DFT results

Formula, Space group, System, Functional, Remark, Result
*RuH(PF3)3 → *Ru(PF3)3 + *H on RuAl(100) (Al-terminated), -, -, rev-vdW-DF2, this method missed its lab check, energy barrier for the surface reaction from the adsorbed initial state 0.62 eV
monoclinic HfO2, -, "pair made of a Nb atom occupying a Hf lattice site and an O monovacancy, O site type: 4 × Hf at mean 2.20 Å, spin polarization 1 μB at q = -2 and 2 μB at q = -3, metastable minimum used for q = -3", r²SCAN, one charge would lose its carrier to a band; the host also self-traps holes; such values missed their lab check, emission bandwidth at 0 K for hole capture by a center of charge -3 0.44 eV
"silanol-terminated SiO2 (α-cristobalite, (101) face) with 4.9 single ≡Si–OH sites per nm²", -, "O atom (in C4H11O3Si; bonded to C and Si; accepting an H bond from O) of the adsorbed product of the step O-Si(OEt)3* + H2O → O-Si(OH)(OEt)2* + EtOH (earlier: Si(OEt)4 binds at O-H and loses OEt as EtOH), adsorption density 0.61 nm⁻²", HSE06 ΔSCF on r2SCAN+rVV10 geometries, not checked against measurements; the product may have lower forms, shift in oxygen 1s binding energy from that of oxygen bonded to carbon and silicon in tetraethoxysilane vapour 0.64 eV
α-In2Se3-like monolayer Ga2Se3, -, "with +4% strain applied biaxially, polarization flipped uniformly at constant lattice parameters", r2SCAN+rVV10, not checked against measurements; rough, barrier out of a deeper well on the path 56 meV per 5-atom cell
"aqueous conversion of [Ti(C2O4)(OH)2(H2O)2] (distorted octahedral, singlet, ligand bound by 2 carboxyl O) to [Ti(C2O4)(OH)2(H2O)] (trigonal bipyramidal, singlet, ligand bound by 2 carboxyl O)", -, "balanced by liquid water; ligand, in any protonation state: oxalate", PBE0-D3(BJ)/SMD//B3LYP-D4 with no outer waters, not checked against measurements, standard free energy change ΔG° at 25 °C 11.5 kJ mol⁻¹
hydrogenated amorphous silicon carbon nitride (SiCN:H) with 39 at.% H (model composition Si36N22C28H54), -, "reaction Si-N + HBr → Si-Br + H-N of one molecule with one Si-N bond, one typical 1.77 Å Si–N bond, bonded neighbours: 1 N and 3 C for the target Si, 3 Si for the outgoing N, whose back-bonds lie at 113° and 119° to the bond", transition-state theory on r2SCAN+rVV10, "not checked against measurements; the glass is a bond-switching model; the highest of 2 saddles; rough, as the saddle's unstable mode wasn't resolved; no tunnelling or back reaction", log10 of the number of reactions per bond per second at 400 °C when equilibrated with the gas at 1 bar -3.7; log10 of the number of reactions per bond per second at 900 °C when equilibrated with the gas at 1 bar 0.0
diamond-cubic Ge, "Fd-3m, #227", "substitutional O, q = -2, O relaxed off-site to a vacancy–interstitial-like geometry, no electron–phonon scattering, defect density 1e20 cm⁻³, T = 300 K, relaxation time approximation", r2SCAN + T-matrix and Boltzmann transport, "this method missed its lab check on dopants that give free carriers; rough, as its electronic state depends on the k-points; rough, as an atom is too loosely held to be harmonic; sensitive to a small gap between the defect's levels", ν at 50% cumulative κ_L 0.85 THz; MFP below which phonons contribute 50% of the lattice thermal conductivity 520 nm
a-InGaZnO4 (cooled at 270 K/ps) with interstitial O, -, "at a site where it rests at charge 0 as a peroxide ion, with O bonded to In at 2.16 Å, In at 2.19 Å, Zn at 2.37 Å, and O bonded to Zn at 1.96 Å, Zn at 2.06 Å, Fermi level at the conduction band minimum, against ½O2", DD-PBE0, "a learned potential made the glass; not checked against measurements, and a related check on crystals missed; a single hole may be bound too weakly; one site in one model; a lower form of another sort isn't counted", E_f (q = -1) -0.05 eV
surface step SiHOC(CH3)(CHC(CH3)(O))* → acac* + SiH* on the Co/Si-terminated CoSi(100) surface, -, acac: acetylacetonate, optB88-vdW//rev-vdW-DF2, "the same calculation in rev-vdW-DF2 missed its lab check; the barrier may be too low, as DFT didn't follow the whole path", energy barrier for the surface reaction from the adsorbed initial state 1.03 eV
electron-attachment-induced fragmentation of vapor-phase RuFCl2 into RuFCl⁻ and neutral Cl, -, -, r2SCAN-D4//ωB97X-D3(BJ), not checked against measurements, "E_th (thermochemical, 0 K) 0.64 eV"
bare Cu(111), -, "reaction Si(nPr)Cl3 → Si(nPr)Cl2* + Cl* (Si(nPr)Cl3 = trichloro(propyl)silane), 0.88 nm² cell", r2SCAN+rVV10, -, "d_TS(Si–Cl) of the bond cleaved in the reaction 2.22 Å; lower bound on the saddle-point imaginary frequency 154 cm⁻¹; ZPE correction to the transition-state energy, relative to the separated reactants -0.05 eV"
bare Mo(110), -, "ordered monolayer of the amine C10H6F17N (R-NH2 → RNH2*, R = 1H,1H,2H,2H-perfluorodecyl), 2.86 molecules per nm², 1 per cell", optB88-vdW on rev-vdW-DF2 geometries, this kind of calculation missed its lab check; such changes were mostly too negative; noisy by about 0.05 eV, Φ_coated − Φ_uncoated -1.17 eV
isolated neutral Ga–Sn diatomic system, -, "head-on approach along the lowest potential curve found, at the stated c.m. energy", scalar-relativistic MP2, not checked against measurements, apsis of the collision at 1 eV 1.950 Å; apsis of the collision at 3 eV 1.827 Å; apsis of the collision at 10 eV 1.618 Å; apsis of the collision at 30 eV 1.378 Å; apsis of the collision at 100 eV 1.113 Å; apsis of the collision at 300 eV 0.886 Å
adsorbate-free Si0.5Ge0.5(100) with p(2×2) dimer buckling, -, "reaction SiH3Cl → SiH3* + Cl*, surface cell area 1.22 nm²", r2SCAN+rVV10, one random arrangement of the alloy, newly formed Cl-Si bond length in the product 2.10 Å; newly formed Si-Ge bond length in the product 2.38 Å
diamond cubic Si, Fd-3m, "B on Si's site, in its lowest form at each charge", HSE06, -, "elastic dipole P at charge -1, Fermi level at the valence band maximum, with P_ij = P δ_ij (positive for expansion of the host) -11.2 eV"
unsupported (001) nanosheet comprising 6 cationic layers of orthorhombic Pca21-Hf0.5Zr0.5O2, -, "alternating hafnium and zirconium planes, polar c axis, 1 H2O taken up for every 26 Å² of each face, faces designated by the polarization as cut", r2SCAN+rVV10, not checked against measurements, energy of the parent bulk crystal relative to the bulk monoclinic (P21/c) phase 39.3 meV per cation
"SiBCN (amorphous, 8 at% H, model formula Si28B24N54C8H10)", -, "one CH4 molecule, at the saddle point, passing through a ring of 7 Si, 2 B and 9 N at one cell's bottleneck, centered 1.58 Å from the nearest atom of the glass before gas insertion, closest approach H to H 1.57 Å", r2SCAN+rVV10, "the glass is a bond-switching model; for the intact gas, which may also react with the glass", 7th highest harmonic normal-mode frequency of the gas species with the glass network fixed 1350 cm⁻¹; 8th highest harmonic normal-mode frequency of the gas species with the glass network fixed 1320 cm⁻¹; 9th highest harmonic normal-mode frequency of the gas species with the glass network fixed 1290 cm⁻¹; 10th highest harmonic normal-mode frequency of the gas species with the glass network fixed 570 cm⁻¹; 11th highest harmonic normal-mode frequency of the gas species with the glass network fixed 430 cm⁻¹; 12th highest harmonic normal-mode frequency of the gas species with the glass network fixed 350 cm⁻¹
β-Ga2O3 (C2/m) with Mo on 4.17% of the Ga sites (1.6×10²¹ cm⁻³), -, "periodic array of neutral dopants, site beside 6 O, at the undoped r2SCAN lattice, no spin-orbit coupling", TASK on r2SCAN geometries, not checked against measurements, theoretical band gap E_g of the undoped host 4.058 eV
β-Si3N4, P63/m, "Ge on Si's site next to a vacancy of Si, in its lowest form at each charge", r²SCAN, not checked against measurements, transition level ε(1−/2−) measured from the VBM 1.09 eV; ∂(ε(-1/-2) − E_VBM)/∂P 2 meV/GPa; d[E_C − ε(-1/-2)]/dP 13 meV/GPa
reaction Ru(Me-amd)2(CO)* → Ru(Me-amd)(CO)* + Me-amd* on Ru(10-11), -, "Me-amd: N,N'-dimethylacetamidinate", rev-vdW-DF2, -, transition-state Ru–N bond length for the bond being broken 2.52 Å; modulus of the imaginary harmonic frequency of the transition structure on a rigid slab 99 cm⁻¹; net Bader charge of the adsorbate at the transition state -0.86 e; ZPE difference between transition state and initial state -0.03 eV
the transition state of the gas-phase reaction MoCl5 + cyclo[NHSiH2NHSiH2] → Mo(NHSiH2NHSiH2Cl)Cl4, -, doublet path; second reactant: a molecular model of a silazane ring of two Si; surface modeled: silicon nitride, ωB97X-D3(BJ), -, absolute value of the imaginary frequency 121 cm⁻¹; Hirshfeld fragment charge (first reactant) 0.02 e; net unpaired spin population on the atoms from the first reactant 1.00
splitting of chemisorbed SiCl3OH into adsorbed SiCl2OH and a chlorine adatom on Si-terminated WSi2(112) with the tetragonal structure, -, -, harmonic transition-state theory on rev-vdW-DF2, this method missed its lab check on barriers, "log10 k_fwd (s⁻¹) at 200 °C 5.7; log10 k_fwd (s⁻¹) at 300 °C 6.8; log10 k_fwd (s⁻¹) at 400 °C 7.6; log10 of the reverse rate constant in s⁻¹ at 300 °C, per site at unit coverages -4.3; log10 of the reaction probability per incident gas molecule at 300 °C -5.8"
gaseous SiCl3(OCH2CF3), -, "name: trichloro(2,2,2-trifluoroethoxy)silane", ωB97M-V//ωB97X-D3(BJ), not checked against measurements, IE_v 11.83 eV; adiabatic ionization energy 10.96 eV; adiabatic EA 0.68 eV; E(neutral) − E(anion) at the anion's equilibrium geometry 2.85 eV
BaGe2Ru2, "Fddd, #70", "r²SCAN geometry, a < b < c setting", HSE06 + Boltzmann transport with a constant relaxation time, the same calculation in r2SCAN missed its lab check on Hall coefficients for a constant mean free path; the mean Hall coefficient's sign depends on the scattering that is assumed; so anisotropic that a polycrystal's value can lie far from the mean, "low-field Hall coefficient R_0 for H ∥ a at T = 295 K 12.5 ×10⁻¹⁰ m³/C; ordinary low-field Hall coefficient R_H for B ∥ b at 295 K (negative for electrons) -2.32 ×10⁻¹⁰ m³/C; low-field ordinary Hall coeff. (295 K, B ∥ c, n-type negative) -74.4 ×10⁻¹⁰ m³/C; direction-averaged ordinary low-field Hall coefficient R_H at 295 K (negative for electrons) -21.4 ×10⁻¹⁰ m³/C"